Computed values

Formula; Space group; Functional; Remark; Top optical phonon [cm-1]
orthorhombic LaGaAs2; Cmc21, no. 36; r²SCAN; without LO-TO splitting; 265
monoclinic ScTaO4; P21/c, no. 14; r²SCAN; without LO-TO splitting; 865
clinopyroxene ZnSiO3; C2/c, no. 15; r²SCAN; without LO-TO splitting; 1066
triclinic Mg2Ti3O8; P-1, no. 2; PBE0; without LO-TO splitting; 724
NaBaMgGaSe4; I-4; r²SCAN; without LO-TO splitting; 299
Hg3MoO4; C2/c; r²SCAN+rVV10; without LO-TO splitting; 885
NaAlO2; P21/c; PBEsol; without LO-TO splitting; 860
rhombohedral SrPa2B2O8; R-3m, no. 166; r²SCAN+rVV10; without LO-TO splitting; 949
triclinic SrClF5; P-1, no. 2; PBE0; without LO-TO splitting; 733
monoclinic AgSbS2; Cm, no. 8; HSE06; without LO-TO splitting; 307
LiTaWO6; R3; r²SCAN; without LO-TO splitting; 989
trigonal CaTa2O6; P-31m, no. 162; r²SCAN; without LO-TO splitting; 759
orthorhombic Ca2Ru2O7; Ima2, no. 46; r²SCAN; without LO-TO splitting; 820
triclinic Ca4CrV3O12; P-1, no. 2; r²SCAN+U; without LO-TO splitting; 772
cubic Ba2VWO6; Fm-3m, no. 225; r²SCAN+U; without LO-TO splitting; 731
orthorhombic VO2F; Pmm2, no. 25; r²SCAN+U; without LO-TO splitting; 1070